Simulation summary

r²SCAN run on Mg4Ag2Ga5 in P2/m, no. 10, neutral Ga vacancy (VGa) finished: net moment change per monovacancy (ΔM_vac) = 0.00 μ_B
r²SCAN run on BiMg2O4 in Fd-3m, neutral O vacancy finished: net moment change per monovacancy (ΔM_vac) = 0.54 μ_B
GGA-PBEsol run on LaAuO3 in Pbcm, no. 57, neutral O vacancy (VO) finished: net moment change per monovacancy (ΔM_vac) = 0.00 μ_B
r²SCAN+U run on AlCrW2O8 in P2/c, no. 13, neutral Al vacancy (VAl) finished: net moment change per monovacancy (ΔM_vac) = 1 μ_B